Relaxed structures from a DFT study of the gas-phase silylation ZrF4 + Si2Cl6 → Zr(SiCl3)F3 + SiCl3F

They can include metastable forms and fragments. Learned potentials proposed many of the starting structures.

A free molecule (3 Cl, 3 F, 1 Si and 1 Zr atoms, singlet), relaxed in ωB97X-D3(BJ):
8
pbc="F F F"
Zr -0.932 0.896 0.158
Cl 0.47 -0.295 -1.827
Si 0.983 -0.976 0.188
Cl 0.697 -2.992 0.162
Cl 2.986 -0.655 0.368
F -2.549 0.274 -0.608
F -1.343 1.16 1.99
F -0.313 2.588 -0.43

The products' complex (6 Cl, 4 F, 2 Si and 1 Zr atoms, singlet), relaxed in ωB97X-D3(BJ):
13
pbc="F F F"
Zr 0.652 -1.612 0.068
F 1.896 -2.789 0.861
F -0.801 0.149 -0.808
F -0.912 -1.78 1.148
F 0.195 -2.329 -1.64
Cl -2.035 1.313 1.586
Si -2.187 0.853 -0.352
Cl -2.376 2.485 -1.494
Cl -3.639 -0.474 -0.704
Si 1.886 0.719 0.69
Cl 1.214 2.605 0.235
Cl 3.656 0.98 1.673
Cl 2.45 -0.12 -1.264
